Hf2Mo4Ga3C3 (No. 15)
functional: DFT (r2SCAN)
plasma frequency ωp: 2.75 eV
Fermi-surface rms average of vF: 2.96 ×10⁵ m/s
bulk resistivity × electron mean free path: 20.3 ×10⁻¹⁶ Ω m²
lowest Drude plasma frequency: 1.84 eV
ħω_p (max): 3.10 eV
ρλ product along the best axis: 16.1 ×10⁻¹⁶ Ω m²

MgZnTe2 (P-4m2)
functional: r2SCAN+rVV10
hole effective mass in the ab plane: 0.67 m0
effective hole mass along the crystallographic c axis: 0.76 m0

Mg3WO6 (No. 148)
functional: DFT (r2SCAN)
r2SCAN band gap without spin-orbit coupling: 3.76 eV

CaNi3P2 (No. 12)
functional: DFT (r2SCAN)
elastic modulus c11: 227 GPa
elastic modulus c12: 86.9 GPa
elastic modulus c13: 93.6 GPa
elastic modulus c22: 242 GPa
elastic modulus c23: 78.1 GPa
elastic modulus c33: 205 GPa

Ru2AlB2 (I4/mmm)
functional: DFT (r2SCAN)
absolute value of the nuclear quadrupole coupling constant of aluminum: 1.67 MHz
highest ν_NQR(Al): 0.500 MHz
EFG tensor eigenvalue Vzz for B: -1.11 ×10²¹ V/m²
asymmetry parameter η of the B EFG tensor: 0.00
absolute value of the nuclear quadrupole coupling constant of boron: 1.09 MHz
highest ν_NQR(B): 0.545 MHz

SrRhSi3 (No. 107)
functional: DFT (r2SCAN)
position of the reflectivity dip: 480 nm
R at the reflectance dip: 42 %

Fr2KPuBr6 (Fm-3m)
functional: r2SCAN+rVV10 shifted to the HSE06 gap
E_onset (direct absorption, α = 10/μm): 5.94 eV
α_dir(589 nm): 0.00 per μm
ideal PCE at 0.5 μm absorber thickness (direct transitions only): 0.1 %

BaAg2GeSeS3 (No. 8)
functional: r2SCAN+rVV10
calculated density: 5.20 g/cm³

Y2Pd2Si (No. 15)
functional: DFT (r2SCAN)
interband contribution to ε2 at 0.5 eV: 52
interband contribution to ε2 at 0.75 eV: 43
interband contribution to ε2 at 1 eV: 38
interband contribution to ε2 at 1.25 eV: 34
interband contribution to ε2 at 1.5 eV: 25
interband contribution to ε2 at 2 eV: 18

Sr2AlSiP (No. 11)
functional: r2SCAN+rVV10 shifted to the HSE06 gap
nb(589 nm): 3.02
index of refraction at 589 nm almost perpendicular to the ab-plane: 3.38
index of refraction at 589 nm along a principal axis tilted 6° from a: 3.81

Ag2HfS3 (No. 64)
functional: DFT (r2SCAN)
elastic modulus c44: 11.6 GPa
elastic modulus c55: 17.4 GPa
elastic modulus c66: 30.3 GPa

MnInAlS4 (No. 74)
functional: DFT (r2SCAN)
distance between the nearest aluminum and sulfur atoms: 2.28 angstrom
distance between the nearest manganese and sulfur atoms: 2.57 angstrom
distance between the nearest indium and sulfur atoms: 2.60 angstrom